Computed values

compound & symmetry & functional & energy of mixing from SiSn and SiGe in the R-3m structure [meV/atom] \\
\hline
monoclinic Si$_{4}$SnGe$_{3}$ & No. 11 & PBE & 19.37 \\